formula & system & method & remark & E(+2/+1) − E$_{V}$, with E$_{V}$ of amorphous ZrO$_{2}$ [eV] \\
\hline
single oxygen vacancy flanked by 2 N that substitute for 2 O, near the interface of amorphous ZrO$_{2}$ on amorphous Al$_{2}$O$_{3}$ & at a depth of 0.1 Å in amorphous Al$_{2}$O$_{3}$ from interface 1 & HSE06 & one site in one model; a metastable level; involves a charge at which two N have bonded as N2 or its anion; a nearby site is lower; a lower state of another sort isn't counted; the defect moves or rebonds away from this site; includes a wider rearrangement of the stack; this method missed its lab check & 3.85 \\